Simulation summary

| Compound | Case | Functional | Remark | Result |
|---|---|---|---|---|
| otherwise H-covered Si(001)-2×1 | reaction SiH3* + H* → SiH2* + H2(g) (elimination from an adsorbed fragment; the group's H leaves with the other site's H, and its Si atom bonds to that site) at neighbouring atoms of two dimers in one row (Si-SiH3 and Si-H), 2.36 nm² cell | ωB97M-V//r2SCAN+rVV10 | not checked against measurements | ΔE_rxn (separated products) 1.42 eV; reaction energy to the adsorbed products, before desorption 1.34 eV; desorption energy of the volatile product 0.08 eV |
| bare W(110) | reaction Mo(NtBu)2(NMe2)2 → Mo(NtBu)2(NMe2)* + NMe2* (Mo(NtBu)2(NMe2)2 = bis(tert-butylimido)bis(dimethylamido)molybdenum) at a full inhibitor layer of trimethoxy(propyl)silane (bound by Si(nPr)(OMe)3 → SiC5H13O2* + CH2O* + ½ H2; 2.0 per nm²), less one molecule per cell,, 1.48 nm² cell | optB88-vdW//r2SCAN+rVV10 | not checked against measurements; the reference layer relaxed to a lower form | energy of the adsorbed products relative to the separated reactants -1.58 eV |
| Al(C2H5)Br2* decomposition to AlBr2* + C2H5* on an Al-terminated γ-TiAl(110) slab | - | rev-vdW-DF2 | this method puts whole depositions too far uphill | energy of reaction with all species adsorbed separately 0.23 eV |
| the reaction CH3N* → CH2N* + H* on Al-terminated θ-CuAl2(001) | - | rev-vdW-DF2 | not checked against measurements | energy of reaction with all species adsorbed separately 0.79 eV |
| H-covered Ge(001)-2×1 | reaction H* + H* → H2(g) (recombinative desorption) with one atom from each of two neighbouring top atoms that aren't dimerised (GeH-H and SnH-H), 2.56 nm² cell | HSE06-D3(BJ)//r2SCAN+rVV10 with a ωB97M-V cluster correction | not checked against measurements | ΔE_rxn (separated products) -0.18 eV; reaction energy to the adsorbed products, before desorption -0.24 eV; desorption energy of the volatile product 0.06 eV |
| reaction Mo(N(CH3)2)(NH2)* + H* → Mo(NH2)* + HN(CH3)2* on Mo/N-terminated β-Mo2N(001) | - | optB88-vdW//rev-vdW-DF2 | this method puts whole depositions too far uphill | energy of reaction with all species adsorbed separately 1.05 eV |
| 2×1 reconstruction of the clean Si(001) surface | reaction SiCl2(g) → SiCl2* (addition to dangling bonds; the Si atom bridges the two sites) at the two atoms of one dimer (bare Ge and bare Ge), cell cross-section 2.36 nm² parallel to the surface | HSE06-D3(BJ)//r2SCAN+rVV10 | not checked against measurements | E(product) − E(separated reactants) -2.26 eV |
| *N(CH3)3 → *CH3N(CH2)CH3 + *H over Rh(111) | - | RPBE//rev-vdW-DF2 | not checked against measurements | energy of reaction with all species adsorbed separately -0.01 eV |